ZnMgSi (F-43m) was studied in HSE06, where its highest phonon frequency at q = 0 for the cell used in the calculation equals 318.3 cm^-1. Li2MnSnSe4 (I-4) (+3% biaxial strain in the (001) plane, other dimensions held) was studied in HSE06, where its highest phonon frequency at q = 0 for the cell used in the calculation equals 304.2 cm^-1, its highest spin magnetic moment among all atomic sites equals 4.570 Bohr magnetons, its strain energy E_s equals 9.087 meV atom⁻¹ and its average of the two in-plane principal stresses (tension taken as positive) equals 1.766 GPa. Within HSE06, BiSr4Rb3KAs3 (I4mm) is found to have a highest phonon frequency at q = 0 for the cell used in the calculation of 161.0 cm^-1 and a mixing energy relative to KRb3Sr4Bi4 and KRb3Sr4As4 in the I4mm structure of 9.195 meV atom⁻¹. Al4V2Hf (I4/mmm) was studied in PET-OMat-S (machine-learned potential), where its highest phonon frequency at q = 0 for the cell used in the calculation equals 400.1 cm^-1. Within r2SCAN, Ga2ZnSiAs3P (Cm) is found to have a highest phonon frequency at q = 0 for the cell used in the calculation of 443.9 cm^-1 and a mixing energy relative to ZnGa2SiAs4 and ZnGa2SiP4 in the I-42m structure of 3.722 meV atom⁻¹. Within PBEsol, ScKTe2 (R3m) is found to have a highest phonon frequency at q = 0 for the cell used in the calculation of 242.0 cm^-1. Au2Ru2MoTa (Amm2) was studied in MACE-MPA-0 (machine-learned potential), where its highest phonon frequency at q = 0 for the cell used in the calculation equals 170.2 cm^-1. Within r2SCAN+D3(BJ), ordered LuScS2Br0.5Cl1.5 (Fmm2) is found to have a highest phonon frequency at q = 0 for the cell used in the calculation of 358.6 cm^-1 and a mixing energy relative to LuScS2Br2 and LuScS2Cl2 in the Pmm2 structure of 3.075 meV atom⁻¹. Within PBEsol, Ag2Cs2SiC3 (Pmm2) is found to have a highest phonon frequency at q = 0 for the cell used in the calculation of 1972 cm^-1. Al2WNbTi2 (I4mm) was studied in MACE-MPA-0 (machine-learned potential), where its highest phonon frequency at q = 0 for the cell used in the calculation equals 297.8 cm^-1 and its mixing energy relative to Ti3WAl2 and Nb3WAl2 in the P4/mmm structure equals -5.278 meV atom⁻¹. NiCo2Sc3 (P4/mmm) was studied in SevenNet-l3i5 (machine-learned potential), where its highest phonon frequency at q = 0 for the cell used in the calculation equals 279.8 cm^-1. Within PBEsol, ZrBaO3 (R-3c) is found to have a highest phonon frequency at q = 0 for the cell used in the calculation of 789.3 cm^-1.